DFT results

According to r2SCAN meta-GGA, the (10-10) facet of Ca3SiO5 (tricalcium silicate) (P63mc) has an ionization potential of 4.78 eV.